Compound & System & Theory & Remark & Result \\
\hline
gas-phase reaction Cu(hfac)2(OH2) → Cu(hfac)2 + H2O & hfac: hexafluoroacetylacetonato & a collision-limit estimate on ωB97M(2)//PBE0-D3(BJ) & not checked against measurements; at the collision or kT/h limit & log10 of an upper bound on the high-pressure rate constant in s⁻¹ (400 °C) 13.1 \\
gas-phase reaction [Al(OMe)3]2 → 2 Al(OMe)3 & - & a collision-limit estimate on ωB97M-V//PBE0-D3(BJ) & not checked against measurements & log10 of an upper bound on the high-pressure rate constant in s⁻¹ (200 °C) -9.8; log10 of an upper bound on the high-pressure rate constant in s⁻¹ (300 °C) -4.7; log10 of an upper bound on the high-pressure rate constant in s⁻¹ (400 °C) -1.1 \\
gas-phase reaction InMe2(StBu) → InMe2 + StBu & - & a collision-limit estimate on CCSD(T)//PBE0-D3(BJ) & not checked against measurements & log10 of an upper bound on the high-pressure rate constant in s⁻¹ (200 °C) -15.4; log10 of an upper bound on the high-pressure rate constant in s⁻¹ (300 °C) -9.3; log10 of an upper bound on the high-pressure rate constant in s⁻¹ (400 °C) -5.0 \\
gas-phase reaction HfEt(NMe2)3 → Hf(NMe2)3 + Et & - & a collision-limit estimate on ωB97M(2)//PBE0-D3(BJ) & not checked against measurements & log10 of an upper bound on the high-pressure rate constant in s⁻¹ (200 °C) -15.3; log10 of an upper bound on the high-pressure rate constant in s⁻¹ (300 °C) -9.2; log10 of an upper bound on the high-pressure rate constant in s⁻¹ (400 °C) -5.0 \\